Simulation summary

[LAK] FePtCo6 (space group P4/mmm): density of states within about 0.2 eV of the Fermi level = 0.689 states/eV per atom, spin polarisation near the Fermi level = -69.15 %, largest spin moment on one atom = 2.863 μB
[PW91] Sr2TiTaO6 (space group P4/mmm), (001) biaxial strain, ε = +1.5%: density of states within about 0.2 eV of the Fermi level = 0.211 states/eV per atom
[vdW-DF-cx] ZrTaSe4 (space group P-3m1), keeping the ZrPtSe4 lattice: density of states within about 0.2 eV of the Fermi level = 0.506 states/eV per atom
[PBE+D3(BJ)] TaMoSe2Te2 (space group P-6m2): density of states within about 0.2 eV of the Fermi level = 0.840 states/eV per atom
[GGA-PBEsol] NiPbS2 (space group P-3m1): density of states within about 0.2 eV of the Fermi level = 0.554 states/eV per atom, mean Fermi velocity = 4.554 10⁵ m/s
[GGA-PBE] HfZrC2 (space group P4/mmm): density of states within about 0.2 eV of the Fermi level = 0.141 states/eV per atom, shear modulus (Hill average) = 172.8 GPa, Young's modulus (Hill average) = 415.4 GPa, elastic constant C11 = 456.1 GPa, elastic constant C12 = 135.7 GPa, elastic constant C13 = 103.9 GPa
[GGA-PBE] tetratin triphosphide (space group R-3m): density of states within about 0.2 eV of the Fermi level = 0.317 states/eV per atom
[GGA-PBEsol] PdPtTe2 (space group P-3m1), P = 2 GPa: density of states within about 0.2 eV of the Fermi level = 0.519 states/eV per atom
[GGA-PBE] ZrNbCN (space group R3m): density of states within about 0.2 eV of the Fermi level = 0.326 states/eV per atom, mean Fermi velocity = 6.785 10⁵ m/s
[GGA-PBE] AgAuMn2As2 (space group P-4m2), keeping the AgCuMn2As2 lattice: density of states within about 0.2 eV of the Fermi level = 0.512 states/eV per atom, spin polarisation near the Fermi level = -27.15 %, largest spin moment on one atom = 3.784 μB
[r²SCAN] AgCu2Ga (space group P4/mmm), +3% biaxial (001) strain at constant perpendicular cell length: density of states within about 0.2 eV of the Fermi level = 0.274 states/eV per atom, mean Fermi velocity = 10.70 10⁵ m/s, mean in-plane stress, positive in tension = 6.753 GPa
[WC] bcc nickel: density of states within about 0.2 eV of the Fermi level = 1.832 states/eV per atom, mean Fermi velocity = 2.913 10⁵ m/s